Calculated properties

the surface reaction cyclo[CH(O)CH2CH2CHCHCH](ads) → chd(ads) + O(ads) on Mo(110) (chd: 1,3-cyclohexadiene) was studied in harmonic transition-state theory on optB88-vdW//rev-vdW-DF2 (remark: the same calculation in rev-vdW-DF2 missed its lab check on barriers), where its decadic logarithm of the forward rate coefficient in s⁻¹ at 200 °C equals 10.6, its decadic logarithm of the forward rate coefficient in s⁻¹ at 300 °C equals 11.2, its decadic logarithm of the forward rate coefficient in s⁻¹ at 400 °C equals 11.5 and its log10 of the reverse rate constant in s⁻¹ at 300 °C, per site at unit coverages equals -1.4. Within harmonic transition-state theory on RPBE//rev-vdW-DF2, the reaction CHCC(CH)CHC* → CHCCHC* + CHC* on Ru(10-15) is found to have a decadic logarithm of the forward rate coefficient in s⁻¹ at 200 °C of 9.4, a decadic logarithm of the forward rate coefficient in s⁻¹ at 300 °C of 10.1, a decadic logarithm of the forward rate coefficient in s⁻¹ at 400 °C of 10.6 and a log10 of the reverse rate constant in s⁻¹ at 300 °C, per site at unit coverages of 0.9.